First-principles data

hexagonal pentatitanium trisilicide (T = 600 K) was studied in r²SCAN, where its frequency below which heat is carried (50%) equals 108 cm-1 and its frequency below which heat is carried (90%) equals 256 cm-1. Zr2Se3S (Pmn21) (at 600 K) was studied in r2SCAN+rVV10, where its frequency below which heat is carried (50%) equals 39 cm-1 and its frequency below which heat is carried (90%) equals 114 cm-1. La3In2Ga3O12 (Ia-3d) (at 300 K) was studied in r²SCAN, where its frequency below which heat is carried (50%) equals 44 cm-1 and its frequency below which heat is carried (90%) equals 119 cm-1. Within r²SCAN, monoclinic GaNaSi₂O₆ (C2/c) (T = 600 K) is found to have a frequency below which heat is carried (50%) of 87 cm-1 and a frequency below which heat is carried (90%) of 462 cm-1. Within r2SCAN+rVV10, monoclinic Tl₂B₂Se₇ (C2/c) (T = 600 K) is found to have a frequency below which heat is carried (50%) of 20 cm-1 and a frequency below which heat is carried (90%) of 107 cm-1. triclinic copper(II) hexafluorozirconate (P1̄) (T = 300 K) was studied in r²SCAN, where its frequency below which heat is carried (50%) equals 56 cm-1 and its frequency below which heat is carried (90%) equals 217 cm-1. olivine-type InLiSiO₄ (T = 300 K) was studied in r²SCAN, where its frequency below which heat is carried (50%) equals 66 cm-1 and its frequency below which heat is carried (90%) equals 155 cm-1. Within r²SCAN, MgAgAs-type hafnium nickel tin (T = 300 K) is found to have a frequency below which heat is carried (50%) of 69 cm-1 and a frequency below which heat is carried (90%) of 144 cm-1. monoclinic GeAsP (C2) (T = 300 K) was studied in r2SCAN+rVV10, where its frequency below which heat is carried (50%) equals 38 cm-1 and its frequency below which heat is carried (90%) equals 82 cm-1. Within r²SCAN, trigonal BaGeV₂O₈ (P3̄) (T = 600 K) is found to have a frequency below which heat is carried (50%) of 86 cm-1 and a frequency below which heat is carried (90%) of 398 cm-1. trigonal CaMn₂P₂ (calcium manganese phosphide) (P3̄m1) (T = 600 K) was studied in r²SCAN, where its frequency below which heat is carried (50%) equals 72 cm-1 and its frequency below which heat is carried (90%) equals 141 cm-1. double perovskite Ba2MgWO6 (Fm-3m) (at 300 K) was studied in r²SCAN, where its frequency below which heat is carried (50%) equals 73 cm-1 and its frequency below which heat is carried (90%) equals 288 cm-1. columbite-type magnesium metavanadate (Pbcn) (T = 600 K) was studied in r²SCAN, where its frequency below which heat is carried (50%) equals 90 cm-1 and its frequency below which heat is carried (90%) equals 326 cm-1. Within r²SCAN, hexagonal yttrium fluoride (P6₃/m) (T = 300 K) is found to have a frequency below which heat is carried (50%) of 70 cm-1 and a frequency below which heat is carried (90%) of 187 cm-1. monoclinic Ba₂Fe₂Ti₄O₁₃ (barium iron titanium oxide) (C2/m) (T = 300 K) was studied in r2SCAN+U, where its frequency below which heat is carried (50%) equals 58 cm-1 and its frequency below which heat is carried (90%) equals 292 cm-1. Cu2ZnSiTeSe3 (Cm) (at 300 K) was studied in r²SCAN, where its frequency below which heat is carried (50%) equals 32 cm-1 and its frequency below which heat is carried (90%) equals 71 cm-1. orthorhombic ordered MgSn₀.₅Ge₀.₅N₂ (Pmn2₁) (T = 600 K) was studied in r²SCAN, where its frequency below which heat is carried (50%) equals 71 cm-1 and its frequency below which heat is carried (90%) equals 221 cm-1. Within r²SCAN, wolframite-type scandium tantalate (T = 300 K) is found to have a frequency below which heat is carried (50%) of 71 cm-1 and a frequency below which heat is carried (90%) of 256 cm-1. Within r²SCAN, V5Si3 (I4/mcm) (at 600 K) is found to have a frequency below which heat is carried (50%) of 123 cm-1 and a frequency below which heat is carried (90%) of 275 cm-1. Within r2SCAN+rVV10, tetragonal gadolinium oxybromide (P4/nmm) (T = 300 K) is found to have a frequency below which heat is carried (50%) of 68 cm-1 and a frequency below which heat is carried (90%) of 402 cm-1. Within r²SCAN, orthorhombic MgSr₄Si₂N₆ (Fddd) (T = 600 K) is found to have a frequency below which heat is carried (50%) of 108 cm-1 and a frequency below which heat is carried (90%) of 386 cm-1. beta-Hg₃K₂Ge₂S₈ (T = 300 K) was studied in r2SCAN+rVV10, where its frequency below which heat is carried (50%) equals 22 cm-1 and its frequency below which heat is carried (90%) equals 91 cm-1. Within r²SCAN, rhombohedral AlSiP (R3m) (T = 600 K) is found to have a frequency below which heat is carried (50%) of 108 cm-1 and a frequency below which heat is carried (90%) of 211 cm-1. Within r2SCAN+rVV10, hexagonal LiBaAs (lithium barium arsenide) (P6̄m2) (T = 300 K) is found to have a frequency below which heat is carried (50%) of 62 cm-1 and a frequency below which heat is carried (90%) of 109 cm-1.